r2SCAN+U+rVV10 predicts that NaBiCoCl6 (P-31c) has a net magnetization of 0.00 μB per atom.
DFT-r2SCAN predicts that Al2La3Ba (#26) has a net magnetization of 0.00 μB per atom.
r2SCAN+U+rVV10 gives Mn3KCs2Cl9 (#160) a net magnetization of 0.00 μB per atom.
r2SCAN+rVV10 gives PtBa4 (#64) a net magnetization of 0.06 μB per atom.
DFT-r2SCAN gives AuAgF3 (#59) a net magnetization of 0.00 μB per atom.
r2SCAN+U+rVV10 gives KTl2MoCl6 (R-3m) a net magnetization of 0.00 μB per atom.
r2SCAN+U gives CrLiNa3SbO6 (#5) a net magnetization of 0.00 μB per atom.
r2SCAN+rVV10 gives CsGd2Ag3Te5 (Cmcm) a net magnetization of 0.00 μB per atom.
r2SCAN+rVV10 predicts that UBa2Rb3Te6 (#12) has a net magnetization of 0.00 μB per atom.
r2SCAN+U gives MnBa2Si2O7 (#15) a net magnetization of 0.00 μB per atom.
r2SCAN+rVV10 gives C16H12CuN8 (#15) a net magnetization of 0.03 μB per atom.
r2SCAN+rVV10 predicts that Au2La6NS (#14) has a net magnetization of 0.08 μB per atom.
DFT-r2SCAN gives GdNa9Si4S12 (#5) a net magnetization of 0.27 μB per atom.
r2SCAN+rVV10 gives NpCu2K2Se4 (#12) a net magnetization of 0.00 μB per atom.
r2SCAN+U gives vanadium(III) oxyfluoride (VOF) (#14) a net magnetization of 0.67 μB per atom.
DFT-r2SCAN gives TaTi2Zr (#123) a net magnetization of 0.00 μB per atom.
r2SCAN+rVV10 gives MnRb2Po2S6 (#193) a net magnetization of 0.45 μB per atom.
r2SCAN+U+rVV10 predicts that TlCuSO5H (#11) has a net magnetization of 0.11 μB per atom.
r2SCAN+U+rVV10 predicts that Mn2AgK3Cl8 (#164) has a net magnetization of 0.00 μB per atom.
r2SCAN+rVV10 gives CoAl2Se4 (R-3m) a net magnetization of 0.00 μB per atom.
DFT-r2SCAN predicts that CoEuCeH6 (#216) has a net magnetization of 0.00 μB per atom.
DFT-r2SCAN predicts that Ni9S10 (P-1) has a net magnetization of 0.03 μB per atom.
DFT-r2SCAN predicts that ZrPa3Li3Se8 (#166) has a net magnetization of 0.00 μB per atom.
r2SCAN+U predicts that PbCo2V2O8 (I41cd) has a net magnetization of 0.00 μB per atom.
DFT-r2SCAN predicts that Ir2RhFe5 (#139) has a net magnetization of 2.32 μB per atom.
DFT-r2SCAN gives Sn2Y4Ge (#12) a net magnetization of 0.24 μB per atom.
DFT-r2SCAN predicts that In3Y5Ca (#193) has a net magnetization of 0.20 μB per atom.
DFT-r2SCAN gives RuCaNa2O4 (#74) a net magnetization of 0.00 μB per atom.
DFT-r2SCAN gives La12Co5Zn (Immm) a net magnetization of 0.00 μB per atom.
DFT-r2SCAN predicts that GaGeV8S16 (P-4m2) has a net magnetization of 0.19 μB per atom.
r2SCAN+U predicts that BaFeP2O8 (#12) has a net magnetization of 0.33 μB per atom.
r2SCAN+U gives Ni2PbF9 (#5) a net magnetization of 0.00 μB per atom.